r²SCAN gives a Zn atom (bonded to 5 O; 2.89 Å from the defect) at interstitial H (charge -1; as H on metal; nearest metals Zn at 1.6 Å, In at 1.9 Å, Zn at 2.9 Å, In at 3.1 Å and Ga at 3.2 Å) in a-InGaZnO4 (cooling rate 270 K/ps) (remark: not checked against measurements; a learned potential made the glass; usually not the lowest form at this charge; without the cell's charged background, about 0.2 eV higher per unit of positive charge; with the core hole its sign may differ) an initial-state ΔBE(Zn 1s) vs. the Zn mean in the defect-free film of -0.11 eV and a ΔEB(Zn 1s, initial state) with respect to the same site in the defect-free cell of -0.05 eV.